Calculated properties

Si₃N₄, (0001)-cut slab, roughly 7 Å in thickness, outermost N sites occupied by P / PBE / ionization potential (IP) 5.80 eV
rhombohedral Al₂AsSb (No. 160), P substitutional on Sb (PSb), 1/7 substitution / HSE06@PBE / calculated largest gap near EF 1.413 eV / calculated HOMO-LUMO energy gap ΔEHL 1.413 eV
hcp Tc(10-10) slab, 7.1 Å thick film / MACE-MPA-0 (machine-learned potential) / surface formation energy 2.70 J m-2
monoclinic SnGeSiN₄ (No. 6), neutral Ge vacancy (VGe) (site 1 of 2), 28-atom supercell / LDA (remark: doubtful: the moment doesn't fit the electron count, so bands are partly filled on this k-mesh) / total magnetization of the cell 2.716 Bohr magnetons / largest local magnetic moment (spin contribution) 0.656 Bohr magnetons
tetragonal NaCrN₂ (No. 122) / PBE / DOS near EF (about ±0.4 eV) 0.373 states/eV per atom / largest local magnetic moment (spin contribution) 1.066 Bohr magnetons
trigonal InGaSe₂ (No. 164), Zn substitutional on Ga (ZnGa), (0001)-oriented, in-plane biaxial strain of -1.2%, 1 of 8 sites doped / PBE+D3(BJ) (remark: doubtful) / substitution energy E_sub 0.63 eV
In3Al3P3Sb2As (P31m) / PBE / mean atomic volume 26.8 Å³ per atom
monoclinic Ge₂SSe(010) slab (No. 8), 5.8 Å thick film / LDA (remark: doubtful: it includes the strain energy of another functional's geometry) / surface formation energy 0.55 J m-2